First-principles data

DFT-PBEsol run on wurtzite AlN with Mg on 8.33% of the cation sites and Zr on 8.33% of the cation sites, (0001) film at +1% biaxial strain, one quasi-random Al40Mg4Zr4N48 cell, uniform polarization reversal through the layered hexagonal structure (remark: the same calculation in r2SCAN+rVV10 missed its lab check; real films switch at far lower fields) finished: intrinsic coercive field for forward switching, from the steepest slope of the energy path = 22.1 MV/cm, Ec (intrinsic, max. path slope, backward) = 21.8 MV/cm
LAK with a full core hole on r2SCAN geometries run on amorphous oxide of In and Ga in the atomic ratio 2:1, O atom (of a hydroxyl; neighbours Ga at 1.99 Å (which has 5 O), Ga at 2.01 Å (6 O), In at 2.31 Å (6 O); H at 1.022 Å; 1.02 Å from the defect) at interstitial H (charge +1; as a hydroxyl; nearest metals Ga at 2.4 Å, Ga at 2.4 Å, Ga at 2.4 Å, In at 2.8 Å and In at 2.9 Å), broadening of 1 eV, energy axis shifted so the ZnO peak matches experiment (remark: such values missed their lab check; a learned potential made the glass) finished: E_onset (O K-edge, σ = 0.25 Mb) = 533.59 eV, centre of gravity of the oxygen K-edge X-ray absorption spectrum over 528–548 eV = 540.21 eV, energy position of peak 1 of 3 in the O K-edge X-ray absorption near-edge structure = 535.1 eV, energy of the 2nd of 3 peaks in the O K-edge XANES = 540.8 eV, photon energy at the 3rd of 3 O K-edge absorption maxima = 542.1 eV
PBEsol ΔSCF on r2SCAN+rVV10 geometries run on Mo(110) (clean surface), C atom (in C4H11NSi; bonded to 2 H, N and C, and to Mo of the surface) of reacted SiH3(NEt2) (split into C4H11NSi (on Mo) and 2 × H (on Mo)), surface coverage 0.89 nm⁻² (remark: its lab check passed, but had no case like this; other products may be lower) finished: C 1s binding energy (referenced to the Fermi level, calibrated to one measured line) = 286.04 eV
DFT-PBEsol run on α-cristobalite SiO2(101) with 4.9 single silanols per nm², band of the O-H stretch of OH bonded to Hf (one mode per cell) at the reacting site after the step O-Hf(OMe)3* + H2O → O-Hf(OH)(OMe)2* + MeOH (earlier: Hf(OMe)4 monomer binds at O-H and loses OMe as MeOH), 1.6 nm² cell (remark: not checked against measurements; the product may have lower forms; rough, from few k-points) finished: infrared band strength per cell, summed over the two in-plane axes = 40 km/mol
rev-vdW-DF2 run on atomic H adsorbed on Ni/Si-terminated NiSi(111) precovered with 1.9 Me-amd per nm², 1.54 nm² cell, Me-amd: N,N'-dimethylacetamidinate (remark: this method missed its lab check on clean surfaces; the search may have missed a lower arrangement of the layer) finished: E_form (ref. H2(g)) = -0.55 eV
DFT (r2SCAN) run on amorphous oxide of In and Ga in the atomic ratio 3:1, O atom (bonded to 2 In and 2 Ga; 3.35 Å from the defect) at an O vacancy (charge 0; the missing O was bonded to 3 In; nearest metals In at 1.6 Å, In at 1.8 Å, In at 2.3 Å, Ga at 3.6 Å and In at 3.8 Å) (remark: such values missed their lab check; a learned potential made the glass) finished: nuclear quadrupole coupling constant C_Q of ¹⁷O = 1.75 MHz, η (EFG) = 0.47
r2SCAN+rVV10 run on a free-standing (101) film of 8 cation layers cut from polar orthorhombic (Pca21) Hf0.5Zr0.5O2, polar axis c, Hf and Zr in alternate planes, with 1 HCl taken up on each face per 37 Å² cell (remark: not checked against measurements; it may have no barrier to the lower form; only metastable) finished: average bond length d_avg in cation layer 1 counted from the face on the positive side of the polarization = 2.128 Å, average bond length d_avg in cation layer 2 counted from the face on the positive side of the polarization = 2.121 Å, average bond length d_avg in cation layer 3 counted from the face on the positive side of the polarization = 2.132 Å, average bond length d_avg in cation layer 4 counted from the face on the positive side of the polarization = 2.124 Å, average bond length d_avg in cation layer 5 counted from the face on the positive side of the polarization = 2.126 Å, average bond length d_avg in cation layer 6 counted from the face on the positive side of the polarization = 2.130 Å
RPBE//rev-vdW-DF2 run on the reaction CH2CCH2* → CH2CCH* + H* on Al-terminated NiAl(100) (remark: not checked against measurements) finished: reaction energy at infinite separation of the adsorbed species = -0.10 eV
DFT (r2SCAN) run on diamond-cubic germanium, interstitial H atom paired with substitutional C (H_i–C_Ge), at the measured lattice, charge 0, C3v symmetry, local vibrational mode: the highest of 4, mainly a stretch of C-H finished: anharmonic fundamental frequency in the independent-mode approximation = 2366 1/cm, first overtone ν02 (anharmonic) = 4300 1/cm, anharmonic fundamental ν01 after H → D isotopic substitution = 1808 1/cm, anharmonic isotopic frequency ratio ν_H/νD = 1.309, anharmonic frequency shift relative to the harmonic value = -11.8 %
hybrid DFT (HSE06) run on V_N + H near the Al2O3/GaN(0001) interface, depth 0.9 Å in the GaN, N-polar (000-1) face against Al2O3, interface 2 (remark: one site in one model; shallow levels aren't counted; the passivant doesn't stay bonded at the defect) finished: charge state with minimum formation energy at the GaN VBM = 4 e, favored charge state under n-type-limit conditions, EF = EC of GaN = 0.00 e
r2SCAN+rVV10 run on wurtzite-structure BeO with 25% of its cation sites occupied by Zn, zero external stress, single Be36Zn12O48 SQS cell, concerted ferroelectric switching via layered hexagonal geometry finished: transition-state cell volume normalised by the number of cation sites = 17.57 Å3, lattice parameter ratio c/a of the transition-state structure = 1.766, calculated band-gap energy (at the transition state) = 3.96 eV
r2SCAN+rVV10 on r2SCAN geometries run on interstitially incorporated Zn in amorphous La2O3, lowest-energy site per supercell, averaged over supercells (remark: not checked against measurements; a learned potential made the glass; charge or spin leaves the guest in some cells) finished: trap level Et − Ev (+2/0) = 2.64 eV
hybrid DFT (HSE06) run on 4H-SiC [P63mc], Re on Si's site, 4H polytype, charge 0, spin 1/2, on the hexagonal site of Si, about Cs symmetry, nucleus: C with 3 Si at 1.88 Å and 1 Re at 2.00 Å, 2.0 Å from the atom with the most spin, mean of 3 alike (remark: a mean over unlike nuclei or directions) finished: ¹³C hyperfine A-tensor eigenvalue closest to zero = -10.4 MHz, intermediate-magnitude principal value of the ¹³C hyperfine tensor = -15.2 MHz, ¹³C hyperfine principal value Azz (largest in magnitude) = -15.3 MHz, core-polarization contribution to the ¹³C isotropic hyperfine coupling constant = 0.58 MHz
DFT (r2SCAN) run on Si substituting for Al at the coincidence interface of RuAl(110) with Ti(0001), one solute atom per 1.26 nm², matched at 10:18 surface cells, rotated by 5.3°, Ti strained by -2.2% and -4.2% (remark: not checked against measurements; an idealized interface, with no sites tried inside the Ti; a lower structure may exist; a lower, rearranged form isn't counted; the conductor would break within itself first) finished: bulk-to-free-surface segregation energy of a substitutional solute, bulk RuAl to RuAl fracture surface (negative ⇒ segregation favoured) = -0.12 eV
ωB97X-D3(BJ) run on reactant complex of the gas-phase oxidative addition TaHCp2 + Cl2 → TaHCp2Cl2, in the S = 1 spin state finished: ΔS(298 K, 1 bar) relative to separated reactants = -124.8 J/(mol K), Hirshfeld charge of the first reactant fragment = -0.07 e, net spin population (α − β) on the first reactant moiety = 1.98
HSE06 ΔSCF run on Al2O3 film on a cation-terminated (001) In0.5Ga0.5As substrate, O atom (bonded to 2 Al at 1.74 Å and 1 In at 2.17 Å; 3.9 Å from the defect's centre; 1.3 Å into the amorphous Al2O3 from the interface) at a Ga dangling bond (backed by two As and one O) with added Cl (charge 0; 0.1 Å into the In0.5Ga0.5As from the interface) in a stack (remark: atoms' shifts narrowly missed their lab check; one small model of the interface; the alloy is an ordered stand-in) finished: ΔBE(O 1s) vs. the interior mean of defect-free amorphous Al2O3 = -0.72 eV
r2SCAN+rVV10 run on slab model of the orthorhombic Pca21 ZrO2 (101) surface (free-standing, 8 cation layers), polar axis along c, 3 O replaced by NH on each surface per 37 Å² cell (remark: not checked against measurements; it may have no barrier to the lower form; only metastable) finished: cation layer 7–8 spacing (numbering from the +P face) = 1.617 Å
DFT (r2SCAN) run on In2O3 (cubic, Ia-3) with a substitutional Br content of 9.5×10²⁰/cm³ (2.08% of O lattice sites), periodically doped with neutral impurities, r2SCAN cell parameters from before doping, excluding SOC (remark: not checked against measurements) finished: doping-induced shift of the lowest VBM-derived level = -0.114 eV, spectral weight of the lowest sublevel of the split valence band edge = 9 %, change in energy with doping of the next-to-lowest level arising from valence band edge splitting = -0.021 eV, second-lowest-sublevel spectral weight of the split valence band edge Ev = 74 %, doping-induced shift of the third-lowest level into which the valence band edge splits = 0.072 eV, weight of the third-lowest level split from the VBM = 9 %
transition-state theory with Eckart tunneling on PBE0-D3(BJ)//ωB97X-D3(BJ) run on metathesis reaction SiHCl3 + GeH4 → SiH2Cl2 + GeH3Cl in the gas phase (remark: not checked against measurements) finished: log₁₀[k∞(100 °C)/(cm³ molec⁻¹ s⁻¹)] = -39.0, log₁₀[k∞(200 °C)/(cm³ molec⁻¹ s⁻¹)] = -33.4, log₁₀[k∞(300 °C)/(cm³ molec⁻¹ s⁻¹)] = -29.8, log₁₀[k∞(400 °C)/(cm³ molec⁻¹ s⁻¹)] = -27.2
hybrid DFT (HSE06) run on A-type lanthanum sesquioxide, Zr substitutional on La paired with a F substitutional on O (ZrLa–FO), lowest formation energy configuration for each q (remark: not checked against measurements) finished: formation energy change ΔE_form of the defect in charge state 0 for a -1.5% hydrostatic change in cell volume = -2 meV, formation energy change ΔE_form of the defect in charge state 0 for a +1.5% hydrostatic change in cell volume = -17 meV, strain-induced shift in formation energy under +2% in-plane biaxial strain on (001), charge state q = 0 = -103 meV, strain-induced shift in formation energy for the lowest-energy defect orientation, uniaxial stress along [100], -1% strain, q = 0 = -32 meV, strain-induced shift in formation energy for the lowest-energy defect orientation, uniaxial stress along [100], +1% strain, q = 0 = -52 meV
r2SCAN on HSE06 geometries run on wurtzite aluminium nitride [P63mc], Si substitutional on Al paired with a C substitutional on N (SiAl–CN), charge +1, spin 1/2, about Cs symmetry, nucleus: Si with 3 N at 1.78 Å and 1 C at 1.82 Å, part of the defect, 1.82 Å from the atom with the most spin (remark: the isotropic part lacks core polarization) finished: isotropic hyperfine interaction with the ²⁹Si nucleus = 28.0 MHz, anisotropic HF interaction constant b for ²⁹Si (defined by A∥ = a + 2b) = -0.37 MHz
HSE06 ΔSCF on r2SCAN+rVV10 geometries run on bare a-Al2O3, Br atom (bonded to Al of the surface) of reacted HBr (split into Br (on Al) and H (on O)), surface coverage 0.90 nm⁻² (remark: not checked against measurements; one small patch, and a learned potential made the glass; other products may be lower) finished: Br 3d5/2 XPS chemical shift referenced to the Br atom bonded to H in the free HBr molecule = -2.74 eV
RPBE ΔSCF on r2SCAN+rVV10 geometries run on Ir(111) (clean surface), Cl atom (bonded to Ge, and to Ir of the surface; one of 3 alike) of intact adsorbed GeCl4, surface coverage 0.98 nm⁻² (remark: not checked against measurements; partly dissociated, with a bond stretched by over 18%; at best metastable, as a reacted form is lower) finished: BE(Cl 2p3/2) + Φ(adsorbate-free surface) − BE(Cl 2p3/2, Cl bonded to Ge in GeCl4 gas) = -3.15 eV
HISS run on interstitial N near the interface of SiO2 on Si3N4, 1.2 Å into the amorphous SiO2 from interface 1, bonded to 1 N at charge +3, bonded to 3 Si at charge -3 (remark: one site in one model; its rebonding leaves an atom further out short of a bond; the defect moves or rebonds away from this site; not converged with the cell's size; its depth differs with its charge; the same calculation in HSE06 missed its lab check) finished: (+2/+1) charge transition level above the a-Si3N4 VBM = 0.76 eV
transition-state theory on rev-vdW-DF2 with r2SCAN+rVV10's prefactor run on Sn adatom (single, isolated) on monolayer h-BN (remark: the same calculation in r2SCAN+rVV10 missed its lab check on barriers) finished: Γ_hop per path in the easiest direction at 25 °C = 1.5e+09 s⁻¹, Γ_hop per path in the easiest direction at 100 °C = 6.7e+09 s⁻¹, Γ_hop per path in the easiest direction at 250 °C = 3.8e+10 s⁻¹, Γ_hop per path in the easiest direction at 400 °C = 9.9e+10 s⁻¹
HSE06 on r2SCAN geometries run on amorphous oxide of Ga and Zn in the atomic ratio 1:1, O atom (bonded to 2 Ga and 1 Zn; 2.75 Å from the defect) at an O vacancy with one H 2.2 Å away (charge -1; as H on metal; the missing O was bonded to 1 Ga and 3 Zn; the metals nearest to the vacant site are Zn at 1.5 Å, Zn at 1.9 Å, Zn at 2.1 Å, Ga at 2.3 Å and Ga at 3.4 Å) (remark: such values missed their lab check; a learned potential made the glass; the structure isn't a minimum in HSE06; metals trap two of the electrons) finished: nuclear quadrupole coupling constant C_Q of ¹⁷O = 5.30 MHz
DFT (r2SCAN) run on amorphous In-Ga-Zn-O (In:Ga:Zn = 1:1:4), In atom (bonded to 5 O; 2.55 Å from the defect) at interstitial H (charge +1; as a hydroxyl; nearest metals Zn at 2.4 Å, In at 2.5 Å, Zn at 2.5 Å, In at 2.6 Å and Zn at 2.7 Å) (remark: such values missed their lab check, which had only other elements; a learned potential made the glass; includes a lasting rearrangement of the glass) finished: C_Q(¹¹⁵In) = 204 MHz, η (EFG) = 0.89
harmonic transition-state theory on r2SCAN+rVV10//rev-vdW-DF2 run on elementary step Rh(CH2CHCH2)(CO)2* + O* → Rh(CH2CHCH)(CO)2* + OH* on Rh(100) (remark: the same calculation in rev-vdW-DF2 missed its lab check on barriers) finished: log10 k_fwd (s⁻¹ per site, unit coverages) at 200 °C = 4.0, log10 k_fwd (s⁻¹ per site, unit coverages) at 300 °C = 5.5, log10 k_fwd (s⁻¹ per site, unit coverages) at 400 °C = 6.5, log10 kb (s⁻¹ per site, unit coverages) at 300 °C = 3.3
HSE06 ΔSCF on r2SCAN+rVV10 geometries run on adsorbate-free wurtzite-type ZnO(10-10), surface Zn atom (bonded to 3 O, and to Cl of the adsorbate; 0.2 Å below the adsorbate-free surface's top heavy atom; one of 2 alike) beside reacted BCl3 (split into BCl2 (on O and Zn) and Cl (on Zn)), surface coverage 0.75 nm⁻² (remark: its lab check passed, but had no case like this; other products may be lower) finished: ΔEB(Zn 2p3/2) relative to the substrate line = 0.70 eV
HSE06 on r2SCAN geometries run on amorphous oxide of In and Zn in the atomic ratio 5:1, O atom (bonded to 4 In at 2.07 to 2.36 Å), no defects, quench #4 (remark: such values missed their lab check; a learned potential made the glass) finished: nuclear quadrupole coupling constant C_Q of ¹⁷O = 2.09 MHz
r2SCAN+rVV10 run on layered hexagonal (held flat) AlN with Be on 4.17% of the cation sites and Ti on 4.17% of the cation sites, stress-free, one quasi-random Al44Be2Ti2N48 cell finished: average volume per cation = 19.37 Å3, c/a axial ratio = 1.266
ωB97M-V//r2SCAN+rVV10 run on InF3(01-12) surface, ligand transfer F* + BCl3 → Cl* + BFCl2, which hands Cl to a top In atom (originally bonded to 6 F; already with 2 Cl in place of as many F), A = 1.17 nm² per surface cell (remark: r2SCAN+rVV10 missed its lab check on barriers; the saddle may be that of another motion) finished: activation energy from the adsorbed state = 0.81 eV, energy of the transition state relative to the isolated reactants = -0.43 eV, reverse barrier (from the adsorbed state) = 1.10 eV